First-principles data

Calculations on Rh2Co2PtAl5 (space group #12) with PET-OMat-S (machine-learned potential) yield a modulus of rigidity (Hill average) of 57.77 GPa, a Young's modulus (Voigt–Reuss–Hill average) of 156.5 GPa, a Voigt-Reuss-Hill Poisson ratio ν_VRH of 0.354, a longitudinal sound speed in the polycrystalline material of 5.559 km s⁻¹, a polycrystalline transverse sound velocity of 2.640 km s⁻¹ and a Debye temperature derived from elastic moduli of 375.1 K. Calculations on CsMg2Cu2As3 (space group #47) with SevenNet-l3i5 (machine-learned potential) yield a formation energy from the elements of -0.31 eV atom⁻¹. Calculations on Ti6RuGa2 (space group #189) with PBEsol yield an average volume per atom of 15.9 Å^3/atom. Calculations on Sc3PtAu2 (space group #123) with r2SCAN yield a density of states within about 0.2 eV of the Fermi energy of 0.599 states/eV per atom. With GFN1-xTB (tight binding), we obtain for Ga4TiO8 (space group C2/m) (+4.5% shear strain between [001] and [010]) (remark: doubtful: it relaxed to a cell whose proportions differ from the given one's by over 8%) a strain energy per atom of 2.686 meV atom⁻¹ and a τ_shear of 1.507 GPa. With r2SCAN, we obtain for NaAlZr2O6 (space group #25) (remark: doubtful) an effective mass of electrons of 1.22 m_e. Calculations on CoAg7 (space group #139) with vdW-DF2 yield a calculated E_gap of 0.00 eV. With PET-OMat-S (machine-learned potential), we obtain for CaAuGa3 (space group #107) a formation energy from the elements of -0.50 eV atom⁻¹.